Computed values

WC run on SnAgLiSb2 (P-4m2, tetragonal) finished: near-Fermi-level density of states (DOS, window half-width ≈ 0.2 eV) = 0.168 states/eV per atom, arithmetic mean of the Voigt and Reuss shear moduli = 14.48 GPa, aggregate Young's modulus Y (VRH) = 39.46 GPa, single-crystal elastic constant C11 = 71.18 GPa, single-crystal elastic constant C12 = 40.86 GPa, single-crystal elastic constant C13 = 39.60 GPa